Calculated properties

crystal & space group & system & theory & remark & result \\
\hline
a-In–Ga–Zn–O with cation ratio In:Ga:Zn = 3:1:1 & - & O atom (neighbours Ga at 1.85 Å (which has 4 O), In at 2.08 Å (6 O), In at 2.14 Å (5 O), In at 2.59 Å (5 O)), quenched structure 8, no defects & r²SCAN & not checked against measurements; a learned potential made the glass & initial-state O 1s binding-energy shift (relative to its element's mean in the defect-free film) 0.52 eV \\
zinc-blende gallium phosphide & - & Zn$_\text{Ga}$-Va$_\text{P}$, charge-state-specific ground-state geometry & DD-r2SCAN & not checked against measurements & relaxation volume (charge -1, Fermi level at the valence band top) -12.5 Å³; relaxation volume (charge -1, Fermi level at the conduction band bottom) -9.6 Å³; slope of the formation energy with tensile biaxial strain in the (001) plane (charge -1, Fermi level at the valence band top, minimum over orientations) 44 meV/%; slope of the formation energy with tensile biaxial strain in the (001) plane (charge -1, Fermi level at the valence band top, maximum over orientations) 154 meV/%; slope of the formation energy with tensile strain under uniaxial stress along [110] (charge -1, Fermi level at the valence band top, minimum over orientations) 9 meV/%; slope of the formation energy with tensile strain under uniaxial stress along [110] (charge -1, Fermi level at the valence band top, maximum over orientations) 132 meV/% \\
vacant O site with H introduced at the defect near the boundary between HfO$_2$ and (001)-oriented Si & - & 1.1 Å into amorphous HfO$_2$ from interface 1, the upper Si(001) face against HfO$_2$ & HSE & one site in one model; not checked against measurements & binding energy (positive if bound) relative to a free H atom (charge 0 before and after) 1.54 eV; binding energy (positive if bound) relative to a free H atom (Fermi level at the VBM of Si) 3.07 eV; binding energy (positive if bound) relative to a free H atom (Fermi level at mid-gap of Si) 2.51 eV \\
dissociation step Mo(HBr)NBr$_3$(ad) → MoNBr$_3$(ad) + HBr(ad) on β-Mo$_2$N(001) with mixed Mo/N termination & - & - & harmonic transition-state theory on rev-vdW-DF2 & this method missed its lab check on barriers; the program warned about an electronic state; no saddle was found on the path & log10 of the forward rate constant in s⁻¹ (200 °C) 10.4; log10 of the forward rate constant in s⁻¹ (300 °C) 11.1; log10 of the forward rate constant in s⁻¹ (400 °C) 11.6; log10 of the backward rate constant in s⁻¹ (300 °C, per site at unit coverages) 9.6 \\
aqueous cleavage of the In-O bond of In(OH)2(H2O)-OSn(OH)3 (a cluster model of an oxide of In, Ga, Zn or Sn, such as IGZO or ITO) by HF with H3O⁺ & - & 3 extra explicit H2O, [preassociated etchant] = 1 M, via initial coordination of the entering group to the metal & ωB97M-V/SMD//B3LYP-D4 & this method missed its lab check; the change with temperature is unreliable; the metal has fewer neighbors than in many solids, so may react far more easily than its film; the metal may hold too few waters; ωB97M-V's barriers on metals are below measured ones; forms with a further bridge, which can be much lower, were left out & Gibbs energy barrier at 80 °C (largest rise from the reactants or any minimum reached first) 46.4 kJ/mol; log10 of the Eyring rate per bond in s⁻¹ (80 °C, 1 mol/L of preassociated etchant) 6.0 \\
CH$_2$CCH(ads) → CH$_2$C(ads) + CH(ads) on Pt(111) & - & - & harmonic transition-state theory on r2SCAN+rVV10//rev-vdW-DF2 & the same calculation in rev-vdW-DF2 missed its lab check on barriers; the barrier may be far too high, as the top wasn't joined to the reactant; no saddle, as the path falls straight to the products & log10 of the forward rate constant in s⁻¹ (200 °C) 2.6; log10 of the forward rate constant in s⁻¹ (300 °C) 4.4; log10 of the forward rate constant in s⁻¹ (400 °C) 5.7; log10 of the backward rate constant in s⁻¹ (300 °C, per site at unit coverages) -2.7 \\
hydroxylated monoclinic ZrO$_2$($\bar{1}$11) surface (4.5 bridging OH/nm²) & - & Si atom (bonded to C and 2 Cl, and to 2 O of the surface) of intact adsorbed Si(nPr)Cl3, θ = 0.75 nm⁻² & PBEsol ΔSCF on r2SCAN+rVV10 geometries & its lab check passed, but had no case like this; partly dissociated, with a bond stretched by over 18%; at best metastable, as a reacted form is lower; a bond of the surface opens & core-level Si 2p3/2 binding energy (from the vacuum level of the adsorbate-free surface, calibrated to one measured line) 106.87 eV \\
VN & P-6m2 & interstitial Si & optB86b-vdW on r2SCAN geometries & not checked against measurements & solution energy (against bulk Si) 8.01 eV \\
clean GaAs(110) & - & reaction Te(C2H5)2(g) → TeC2H5* + C2H5* (dissociative adsorption; TeC2H5 goes to the Ga atom and C2H5 to the As atom) at two bonded surface atoms (bare Ga and bare As), 1.35 nm² cell & r2SCAN+rVV10 & not checked against measurements & adsorption energy before reaction (negative if bound) -1.41 eV; reaction energy (from the separated reactants to the product) -1.58 eV \\
α-quartz GeO2 & P3121 & Y on Ge's site next to Y on Ge's site, charge -1, spin 1/2, about C1 symmetry, nucleus: Ge with 4 O at 1.73 to 1.77 Å, 2.81 Å from the atom with the most spin & r2SCAN on HSE06 geometries & this charge is never the stable one; the isotropic part lacks core polarization & isotropic ⁷³Ge hyperfine coupling a 2.29 MHz; axial ⁷³Ge hyperfine coupling b (A∥ = a + 2b) 0.12 MHz \\
amorphous oxide of In and Zn in the atomic ratio 1:2 & - & Zn atom (bonded to 4 O and 1 H; to 4 O without the defect; 1.87 Å from the defect) at an O vacancy with one H 2.4 Å away (charge -1; as H on metal; the missing O was bonded to 2 In and 2 Zn; the metals nearest to the vacant site are In at 1.8 Å, Zn at 2.2 Å, In at 2.4 Å, Zn at 2.4 Å and Zn at 3.5 Å) & HSE06 on r2SCAN geometries & such values missed their lab check; a learned potential made the glass; it may ionize in a larger cell; metals trap two of the electrons, and in HSE06 such forms are almost never as stable as charge +1 & quadrupole coupling C_Q of ⁶⁷Zn -18.2 MHz \\
Fe at the Σ3 (112)[1-10] symmetric tilt grain boundary in fcc Cu & - & one solute atom per 0.63 nm² & r²SCAN & not checked against measurements & free-surface segregation energy from a substitutional site in bulk Cu (negative if bound) (solute at its most stable site on either fracture surface) -0.04 eV \\
zircon-type ZrSiO$_4$ & - & F$_\text{O}$-P$_\text{Si}$, charge -1, spin 1/2, about C1 symmetry, nucleus: Si with 4 O at 1.60 to 1.63 Å, 3.65 Å from the atom with the most spin & PBEsol on HSE06 geometries & this charge is never the stable one; the isotropic part lacks core polarization & isotropic ²⁹Si hyperfine coupling a -9.96 MHz; axial ²⁹Si hyperfine coupling b (A∥ = a + 2b) -0.48 MHz \\
In at the coincidence interface of Rh(111) with Ti-terminated TiN(111) & - & one solute atom per 1.00 nm², matched at 16:13 surface cells, rotated by 13.9°, TiN strained by -0.4% and -0.4% & r²SCAN & not checked against measurements; an idealized interface, with no sites tried inside the TiN; the conductor would break within itself first & free-surface segregation energy from a substitutional site in bulk Rh (negative if bound) (solute on the Rh fracture surface) -1.44 eV \\
Ce dopant on the Hf site at the 180° (010) domain wall in orthorhombic Pca2_1 Hf$_{0.5}$Zr$_{0.5}$O$_2$ & - & no reversal of the tetragonal pattern, no shift between polar layers, [001]-ordered alternating cation planes, defect charge 0 e, site (0, 0, 0) in the nonpolar parent cell, areal defect density on the wall 1/(53 Å²) & HSE06 on r2SCAN+rVV10 geometries & not checked against measurements & size of its energy difference between the two domains 0.001 eV \\
wurtzite GaN & P63mc & B on Ga's site next to Be on Ga's site, charge 0, Cs symmetry, local vibrational mode: the 2nd highest of 11, shared by the defect's Be and B & r²SCAN & - & share of the mode's kinetic energy (on an N 1.65 Å from the defect's B) 0.04; share of the mode's kinetic energy (on an N 1.66 Å from the defect's B) 0.04; angle of the motion from the c axis (for the defect's B) 82 degrees \\
MgSiO$_3$ with an amorphous structure & - & reaction Si-O + H2 → Si-H + H-O of one molecule with one Si-O bond, one bond selected for low product energy, r = 1.62 Å, CN(attacked Si) = 4 O, CN(leaving O) = 1 Si + 2 Mg, angles to the bond at the leaving atom 91° and 170° & r2SCAN+rVV10 & barely checked against measurements; a learned potential made the glass; other bonds change too; probably about 0.2 eV too low, to judge by coupled cluster on molecules; the search is unsure in glasses with a metal; includes the molecule's move from another atom, where it may react more easily & activation barrier (from the molecule's lowest state beside the bond) 1.98 eV \\
the gas-phase dissociation TeCl(OSiMe3)⁺ → Te(OSiMe3)⁺ + Cl & - & - & ωB97M-V//ωB97X-D3(BJ) & not checked against measurements & dissociation energy at 0 K 2.66 eV \\
zinc telluride (ZnTe) & F$\bar{4}$3m & Bi$_\text{Zn}$ & G₀W₀@r2SCAN + r2SCAN+rVV10 relaxation energies & spin-orbit coupling matters here, and is left out; not converged with the cell's size; not checked against measurements & transition level above valence band (+1/0) 1.69 eV; transition level above valence band (0/-1) 1.98 eV \\
β-Si$_3$N$_4$(0001) surface terminated with 6.0 NH$_2$ and 6.0 NH per nm² & - & band of the Hf-N stretch of NH2 bonded to Hf (mixed with the rock of CH3 bonded to N; 2 modes per cell) at the reacting site before the step N-Hf(NH2)(NMe2)2* + NH3 → N-Hf(NH2)2(NMe2)* + HNMe2 (earlier: Hf(NMe2)4 binds at N-H and loses NMe2 as HNMe2, then NH3 replaces the grafted group's NMe2 with NH2, releasing HNMe2), cell area 1.5 nm² & GGA-PBEsol & - & mean length of the stretching bonds 2.105 Å \\
the transition state of the gas-phase ligand exchange WH2Cp2 + BCl3 → WHCp2Cl + BHCl2 & - & singlet path & ωB97X-D3(BJ) & - & magnitude of the imaginary frequency 276 cm-1; total Hirshfeld charge on the first reactant's atoms 0.51 e \\
missing O atom near the interface of a HfO$_2$ film on GaAs(110) & - & 5.4 Å into amorphous HfO$_2$ from interface 1, the upper GaAs(110) face against HfO$_2$, site bonded to 3 Hf & r²SCAN & one site in one model; a metastable level in HSE06; the glass itself may hold the carrier; the same calculation in HSE06 missed its lab check & transition level above valence band of GaAs (+1/0) 0.83 eV \\
Mo & Im-3m & C-Cl pair (interstitial C and Cl on Mo's site), 108-site supercell, 2.39 Å apart, sharing no host neighbours, C beside 5 Mo & RPBE on rescaled r2SCAN geometries & not checked against measurements; the interaction reaches far, so further shells and periodic images may matter & binding energy (positive if they attract) 0.708 eV \\
bare Cu$_2$O(111) surface & - & C atom (bonded to H and 2 C; one of 3 alike) of intact adsorbed pyridine, θ = 0.81 nm⁻² & HSE06 ΔSCF on r2SCAN+rVV10 geometries & its lab check passed, but had no case like this; another termination may be more stable; the surface is metastable, as it has a lower form; includes a rearrangement of the slab; less sure, as electrons probably drifted into a level that the hole pulls down & core-level C 1s binding energy (from the vacuum level of the adsorbate-free surface, calibrated to one measured line) 290.98 eV \\